First-principles data

With r2SCAN+rVV10, we obtain for monoclinic (P21/c) Hf0.5Zr0.5O2 with Ga on 6.25% of the cation sites and compensating vacancies on 1.56% of the O sites (clamped to the polar phase's (001) plane at +2% biaxial strain, in its own lowest orientation, one quasi-random Hf15Zr15Ga2O63 cell) (remark: not checked against measurements) an energy above the polar Pca2_1 film of -64.0 meV per formula unit.
Calculations on an In atom (bonded to 5 O; to 6 O without the defect; 3.93 Å from the defect) at an O vacancy holding one H (charge -1; as H on metal; the missing O was bonded to 1 In, 1 Ga and 1 Zn; nearest metals In at 1.6 Å, Ga at 1.7 Å, Zn at 2.5 Å, Zn at 2.7 Å and Ga at 3.7 Å) in amorphous InGaZnO4 with LAK on r2SCAN geometries (remark: such values missed their lab check, which had only other elements; a learned potential made the glass; metals trap two of the electrons, and in HSE06 such forms are almost never as stable as charge +1) yield a QCC C_Q for In-115 of 155 MHz.
With PBE0-D3(BJ), we obtain for gaseous [GaMe2(OMe)]2 a central-atom-to-ligand Ga-C distance of 1.955 angstrom, a central-atom-to-ligand Ga-O distance of 1.962 angstrom, an IAO atomic charge at the Ga center of 1.00 e, a central-atom Ga charge from Bader charge analysis of 1.55 e and a through-space distance between the two central atoms of 2.971 angstrom.
Calculations on the gas-phase reaction Ge(NMe2)4 + HF → GeF(NMe2)3 + HNMe2 with transition-state theory on ωB97M(2)//PBE0-D3(BJ) (remark: not checked against measurements; the reactants first form a complex; the barrier from the reactants' complex may be much higher) yield a log10(k_obs/s⁻¹) under pseudo-first-order conditions, 100 Pa co-reactant, 200 °C of 2.7, a log10(k_obs/s⁻¹) under pseudo-first-order conditions, 100 Pa co-reactant, 300 °C of 2.7 and a log10(k_obs/s⁻¹) under pseudo-first-order conditions, 100 Pa co-reactant, 400 °C of 2.7.
Calculations on an interstitial hydrogen atom paired with an interstitial hydrogen atom in CuAu-type In₀.₅Ga₀.₅As (In and Ga in alternate (001) planes (the real alloy is mostly random), charge 0, atom: As with 2 Ga at 2.46 to 2.51 Å and 2 In at 2.65 Å, 2.6 Å from the defect) with r²SCAN yield a ground-state Bader charge of As of -0.67 e and a change in As Bader charge relative to the perfect crystal of 0.02 e.
With PBEsol ΔSCF on r2SCAN+rVV10 geometries, we obtain for a Hf atom (in C12H27HfO3; bonded to 3 O, and to 3 O of the surface) of the adsorbed product of the step O-H* + Hf(OtBu)4 → O-Hf(OtBu)3* + tBuOH on hydroxylated α-Al₂O₃(0001) surface with 15.3 bridging OH groups per nm² (surface concentration Γ = 0.73 nm⁻²) (remark: not checked against measurements; the product may have lower forms; less sure for a transition metal in a compound) a core-level Hf 4f7/2 binding-energy shift (relative to Hf bonded to 4 O in gaseous Hf(OtBu)4) of -1.19 eV.
Calculations on the decomposition of chemisorbed or physisorbed IrI₂ to surface-bound IrI and I on Al/Ir-terminated IrAl(110) with optB88-vdW//rev-vdW-DF2 (remark: the same calculation in rev-vdW-DF2 missed its lab check) yield an intrinsic activation energy of the surface step, from the adsorbed reactant of 0.61 eV.
Calculations on gaseous TaBr4⁻ (triplet, anion of: tantalum tetrabromide) with ωB97X-D3(BJ) yield a distance from the tantalum centre to a ligand bromine atom of 2.507 angstrom, a narrowest Br–Ta–Br angle of 109 deg and a max. bond angle Br-Ta-Br of 110 deg.